DFT results

Formula  Space group  Case  Functional  Volume per atom [Å³ per atom]
tetragonal KCd₂InTe₄  I-42m  -  DFT-r2SCAN  39.1
tetragonal Mg₂HgZnS₄  I-42m  -  DFT-PBEsol  22.3
monoclinic RbKAuSb  P2₁/m  -  DFT-r2SCAN  35.8
ScCuSTe  C2/m  -  DFT-PBEsol  21.0
tetragonal Cs₂GeCl₅Br  I4mm  -0.8% [110] uniaxial strain  vdW-DF2  32.5
orthorhombic AlBN₂  Pmn2₁  P = 12 GPa  vdW-DF3-opt1  7.7
trigonal CoCu₂In₂  P3m1  P = 4 GPa  DFT-PBEsol  15.3
tetragonal AgCuSc₂Se₄  I-4  P = 4 GPa  DFT-r2SCAN  24.3